clean Pd(111), surface Pd atom (bonded to 9 Pd, and to O of the adsorbate; level with the adsorbate-free surface's top heavy atom; one of 3 alike) beside the adsorbed product of the step H2O → OH* + H* (H2O dissociates at a bond to H), coverage 0.95 per nm²; PBEsol ΔSCF on r²SCAN+rVV10 geometries (remark: the product may have lower forms); Pd 3d5/2 core-level binding energy (CLBE, Fermi-level reference, aligned to one measured peak): 334.95 eV; XPS chemical shift of Pd 3d5/2 from the substrate component: -0.14 eV